DFT results

DD-r²SCANH with spin-orbit coupling predicts that GeF3 (P21/c) has a calculated band gap of 8.29 eV. HSE06+D3 gives Cl2 In2 S4 Zr1 (P3̄m1) a volume of 22.8 Å³/atom. r²SCAN, averaged at 300 K predicts that Br3 In1 Pb1 (R3c) has a mean hole mass of 1.789 mₑ. Boltzmann equation in r²SCAN+rVV10 predicts that Cl4 Dy2 Mg1 O2 (R3̄m) (temperature: 300) has a mean lattice thermal conductivity at 300 K by the Boltzmann equation in r2SCAN of 8.95 W/(m K), a mean width of the phonons, as a share of their frequency, in r2SCAN with dispersion forces at 300 K of 1.7 % and a share of the lattice thermal conductivity that is tunnelling between modes at 300 K by the Boltzmann equation in r2SCAN of 2 %.